First-principles data

According to DFT-PBEsol, ordered Hg0.5Zn0.5Se in P3m1, No. 156 (remark: without LO-TO splitting) has an ω_max(Γ) of 220 cm^-1.